Calculated properties

Compound; System; Functional; Length of the new As-Ga bond in the product [Å]; Length of the new H-As bond in the product [Å]
pristine GaAs(110) surface with +1.5% strain applied in the surface plane; "reaction AsH3(g) → AsH2* + H* (dissociative adsorption; AsH2 goes to the Ga atom and H to the As atom) at two bonded surface atoms (bare Ga and bare As), in-plane supercell area 1.39 nm²"; r²SCAN+rVV10; 2.43; 1.51